When the (312) surface of TiSb2 (I4/mcm) is calculated with DFT (r2SCAN), the surface energy is 0.9 J/m2.
We ran evGW0 from r2SCAN on Sc2TeS2 (Immm) and found that its least direct gap by evGW0 is 2.68 eV.
We ran DFT (r2SCAN) on the (31-1) surface of Ca2Ge3O8 (C2/m) and found that its semilocal ionisation energy is 7.11 eV and its semilocal electron affinity is 3.22 eV.
When SrLaTa2O3N3 (P1) is calculated with DFT (r2SCAN), the formation energy is -2.4 eV/atom.
When Ba5Bi3 (P63/mcm) is calculated with DFT (r2SCAN) (remark: the magnetic order is undecided), the net magnetic moment is 0.1 μB/atom.
We ran DFT (r2SCAN) on the (100) surface of YCu3V4O12 (Im-3) and found that its surface energy is 1.3 J/m2.
When the (112) surface of D023 MnPd3 (I4/mmm) is calculated with DFT (r2SCAN), the surface energy is 1.7 J/m2.
When Mn3CoSi4 (R3) is calculated with DFT (r2SCAN), the shear modulus is 107 GPa and the Young's modulus is 269 GPa.